According to r2SCAN meta-GGA, the N-Ga pair (N<sub>O</sub>–Ga<sub>Mg</sub>) in MgO (magnesium oxide) (minimum-energy configuration at every charge state) (remark: the supercell may bias an open shell's anisotropy; not checked against measurements) has a biaxial strain coefficient of the defect formation energy ((001) plane, tensile positive), lowest value over all orientations, charge state +1, Fermi energy at the valence-band edge of -49 meV/%, a (dE_f/dε_∥)_max over orientations, (001) biaxial strain, tension positive, q = +1, E<sub>F</sub> = E<sub>VBM</sub> of -25 meV/%, a dE_f/dε for uniaxial stress ∥ [110] (ε > 0 in tension, q = +1, E<sub>F</sub> = E<sub>VBM</sub>, min. over orientations) of -57 meV/% and a max ∂E<sub>form</sub>/∂ε for [110] uniaxial stress, tension positive, maximum taken over orientations, charge state q = +1, ε<sub>F</sub> = VBM of 11 meV/%.

According to r2SCAN meta-GGA, Cl diffusion along the coincidence interface of Rh(111) with β-Si<sub>3</sub>N<sub>4</sub>(0001) (surface cell ratio 25:3, misorientation 30°, ε1 = 2% and ε2 = 2% in Si<sub>3</sub>N<sub>4</sub>) (remark: this method missed its lab check; an idealized interface) has a solute segregation energy from the preferred site in bulk rhodium (negative for binding) of -2.44 eV.

According to r2SCAN ΔSCF on r2SCAN+rVV10 geometries, a C atom (in CH3Al; bonded to 3 H and Al) of reacted AlHMe2 (split into CH3Al (on Co), H (on Co) and CH3 (on Co)) on bare Co(0001) surface (adsorbed at an areal density of 1.19/nm²) (remark: not checked against measurements; other products may be lower) has an initial-state part of the C 1s shift (relative to C bonded to 3 H and Al in gaseous AlHMe2, after adding the adsorbate-free surface's work function) of 1.10 eV.

At the r2SCAN meta-GGA level, a hydroxyl's O at interstitial H (charge +1) in amorphous InGaO_x (In/Ga = 3/1) (remark: such values missed their lab check; a learned potential made the glass; some sites aren't minima in HSE06; some sites include a lasting rearrangement of the glass) shows a ¹⁷O C_Q magnitude (mean of the 3 sites with 1 In and 1 Ga neighbors) of 5.84 MHz.

According to DD-PBE0 on r2SCAN+rVV10 geometries, the anatase polymorph of TiO<sub>2</sub> with 1 Zn and 2 Ta incorporated substitutionally at Ti sites for every 16 formula units (space group P-4m2, lowest-energy configuration sampled, fully relaxed at zero pressure) (remark: not checked against measurements) has a calculated band-gap energy of 3.56 eV.

At the r2SCAN meta-GGA level, an O atom (of a hydroxyl; neighbours Ga at 2.00 Å (which has 3 O), Zn at 2.07 Å (5 O), Zn at 2.23 Å (4 O); H at 0.986 Å; 0.99 Å from the defect) at interstitial H (charge -1; as a hydroxyl; nearest metals Zn at 2.4 Å, Ga at 2.4 Å, Ga at 2.4 Å, Zn at 2.5 Å and Ga at 2.6 Å) in amorphous GaZnO_x (Ga/Zn = 2/1) (remark: not checked against measurements; a learned potential made the glass; metals trap two of the electrons; includes a lasting rearrangement of the glass; without the cell's charged background, about 0.2 eV higher per unit of positive charge; with the core hole its sign may differ) shows an initial-state O 1s core-level binding energy shift relative to the O average in the defect-free film of 0.37 eV and an O 1s binding energy shift in the initial-state approximation, relative to the same atom without the defect of 1.75 eV.

According to r2SCAN+rVV10 on rev-vdW-DF2 geometries, an ordered monolayer of the amine C10H6F17N (R-NH2 → RNH2*, R = 1H,1H,2H,2H-perfluorodecyl) on clean copper (110) surface (remark: this kind of calculation missed its lab check) has a packing density with the lowest energy per molecule among 2.79, 3.19 and 3.72 of 2.79 molecules/nm².

At the harmonic transition-state theory on rev-vdW-DF2 level, the fragmentation of adsorbed Si<sub>2</sub>Cl<sub>6</sub> into adsorbed SiCl<sub>2</sub>SiCl<sub>3</sub> and one chlorine adatom on the Si-terminated (111) face of C54 TiSi<sub>2</sub> precovered with fluorine at an areal density of 13.2 atoms/nm² (simulation cell of 1.36 nm² in the surface plane) (remark: this method missed its lab check on clean surfaces' barriers; the surface itself rearranges; the layer rearranges into a lower form than its reference; the layer has a lower arrangement that the search missed; counts from the reactant's rearranged layer; the top may be too high, as its layer is in a higher form than the reactant's; the search may have missed a lower arrangement of the layer; may include a further rebuilding of the surface; the layer is metastable; the barrier may be too low, as DFT didn't follow the whole path; may be too fast, as any rise to the separated fragments isn't counted) shows a 200 °C forward rate constant, log10(k/s⁻¹) of -0.2, a 300 °C forward rate constant, log10(k/s⁻¹) of 2.1 and a 400 °C forward rate constant, log10(k/s⁻¹) of 3.8.

At the RPBE//rev-vdW-DF2 level, NH<sub>2</sub> adsorbed on Rh(111) with an F precoverage of 11.9 nm⁻² (simulation cell of 1.01 nm² in the surface plane) (remark: the same calculation in rev-vdW-DF2 missed its lab check on clean surfaces; the layer rearranges into a higher form than its reference, and a lower one may exist) shows a ΔE<sub>f</sub> [NH<sub>3</sub>(g)/H<sub>2</sub>(g) reference] of 0.58 eV and a change in adsorption energy relative to the clean surface (positive = weaker binding) of 0.50 eV.

According to r2SCAN with a full core hole, the O atom (of those within 4 Å) whose 1s level changes most at an O vacancy (charge +2) in In-Ga-Zn oxide (amorphous, 1:3:6 metal atomic ratio) (remark: such values missed their lab check; a learned potential made the glass; some sites aren't minima in HSE06; most sites include a lasting rearrangement of the glass) has a mean O K-edge absorption onset over 37 sites (cross-section threshold 0.25 Mb, 1 eV broadening, calibrated to the measured ZnO peak) of 532.11 eV, a photon energy at which the O K-edge absorption cross-section rises to 0.25 Mb (lowest of 37 sites, 1 eV broadening, calibrated on the experimental ZnO peak) of 530.95 eV, a max E<sub>onset</sub> of the O K edge (37 sites, σ<sub>abs</sub> = 0.25 Mb, broadening 1 eV, aligned to exp. ZnO peak) of 532.74 eV, a site-to-site variation in the oxygen K-edge onset (1σ, 37 sites) of 0.44 eV, an average O K-edge NEXAFS onset energy (4 sites each bonded to 2 Ga and 1 Zn, 0.25 Mb cross-section criterion, 1 eV broadening, aligned using the experimental ZnO peak) of 532.34 eV and an average O K-edge NEXAFS onset energy (3 sites each bonded to 2 Ga and 2 Zn, 0.25 Mb cross-section criterion, 1 eV broadening, aligned using the experimental ZnO peak) of 532.49 eV.

According to rev-vdW-DF2//r2SCAN+rVV10, the etch step *HfF4 + HCl(g) → *HfF4-Cl + H (on 1 O), where Cl is shared with Hf (HCl splitting its H-Cl bond) on amorphous HfO2 with 6.7 F per nm² (at a site where one Hf atom starts bonded to O at 1.96, O at 2.03, O at 2.03, F at 2.16, F at 2.18, F at 2.25, F at 2.43 Å, 1.19 nm² cell) (remark: not checked against measurements; a barrierless path may exist; a higher saddle may lie on the way; one patch of a glass that a learned potential made; one site of one small amorphous model; the saddle covers only a later part of the step; the saddle may be that of another motion; the surface is metastable, as it has a lower form) has an E<sub>TS</sub> − E<sub>IS</sub> of 0.37 eV and an E<sub>TS</sub> relative to the separated reactants of -0.44 eV.

At the PBEsol on r2SCAN geometries level, a Pd-on-Ni substitution in Al<sub>3</sub>Ni<sub>2</sub> [P-3m1, trigonal] (remark: not checked against measurements) shows a Pd impurity formation energy, referenced to bulk Pd and bulk Ni of -0.22 eV.

According to harmonic transition-state theory on rev-vdW-DF2, the decomposition of adsorbed Pt(acac)2 to adsorbed Pt(CH<sub>3</sub>C(O)CHC(CH<sub>2</sub>)O)(acac) and adsorbed atomic hydrogen on Pt(111) (acac: acetylacetonate) (remark: this method missed its lab check on barriers) has a 200 °C forward rate constant, log10(k/s⁻¹) of 6.0, a 300 °C forward rate constant, log10(k/s⁻¹) of 7.0, a 400 °C forward rate constant, log10(k/s⁻¹) of 7.8, a common logarithm of the rate constant of the back reaction in s⁻¹ per site, at 300 °C and unit coverages of 4.0 and a log₁₀ of the surface reaction probability per collision from the gas phase at 300 °C of 0.0.

According to HSE06 hybrid DFT, Sc on Zr's site next to a vacancy of O in monoclinic ZrO2 [P21/c] (charge 0, spin 1/2, on the O site with 3 Zr at a mean 2.09 Å, about C1 symmetry, nucleus: O with 4 Zr at 2.11 to 2.28 Å, 4.97 Å from the atom with the most spin) has a ¹⁷O principal hyperfine coupling constant (smallest in magnitude) of -5.04 MHz, a ¹⁷O principal hyperfine coupling constant (middle by magnitude) of -5.16 MHz, a principal component of A(¹⁷O) with the largest absolute value of -8.71 MHz and a core correction A<sub>1c</sub> to the ¹⁷O Fermi-contact hyperfine coupling of 0.66 MHz.

At the harmonic transition-state theory on rev-vdW-DF2 level, the reaction AlCl₂F* → AlClF* + Cl* on Al-terminated D023-ZrAl₃(110) (remark: this method missed its lab check on barriers) shows a 200 °C forward rate constant, log10(k/s⁻¹) of 10.7, a 300 °C forward rate constant, log10(k/s⁻¹) of 11.1, a 400 °C forward rate constant, log10(k/s⁻¹) of 11.3, a common logarithm of the rate constant of the back reaction in s⁻¹ per site, at 300 °C and unit coverages of 11.3 and a log₁₀ of the surface reaction probability per collision from the gas phase at 300 °C of 0.0.

At the transition-state theory with Eckart tunneling on ωB97M-V//ωB97X-D3(BJ) level, the gas-phase protolysis MnCp2 + HBr → MnCpBr + CpH (remark: this method missed its lab check on rates; a ground state's spin is unsure) shows a log10 per-collision reaction probability (HPL, 100 °C) of -5.8, a log10 per-collision reaction probability (HPL, 200 °C) of -5.3, a log10 per-collision reaction probability (HPL, 300 °C) of -5.0 and a log10 per-collision reaction probability (HPL, 400 °C) of -4.8.